DFT results

Task: estimate the HISS result for F-decorated O vacancy near the interface of amorphous Al2O3 on amorphous InGaZn4O7 (5.2 Å into the amorphous Al2O3 from interface 1) (remark: one site in one model; shallow levels aren't counted; includes a wider rearrangement of the stack).
Answer: charge state stable throughout the band gap of amorphous InGaZn4O7 1 e

Q: What does HSE06 give for O vacancy in the vicinity of the a-InGaZn4O7/a-HfO2 interface (4.3 Å into the amorphous HfO2 from interface 1, at a site bonded to 3 Hf) (remark: one site in one model; shallow levels aren't counted; a lower structure may be missing)?
A: The charge state stable throughout the band gap of amorphous InGaZn4O7 is 2 e.